DFT results

MoAlCu4 [C2] / DFT (PBEsol) / mean distance from Al to its 12 nearest neighbours: 2.618 Å / mean distance from Cu to its 12 nearest neighbours: 2.618 Å
Ni12AlAgCu2 [P-1] / DFT (r2SCAN) / mean distance from Al to its 12 nearest neighbours: 2.503 Å